Computed values

According to ωB97X-D3(BJ), the product complex of the gas-phase ligand exchange Ti(N(CH3)2)2Cl2 + Al(CH3)3 → Ti(N(CH3)2)2(CH3)Cl + Al(CH3)2Cl (in the singlet electronic state) has a Al-Cl distance (bond that the reaction forms) of 2.26 Å and a Al-Cl Mayer bond order (bond that the reaction forms) of 0.65.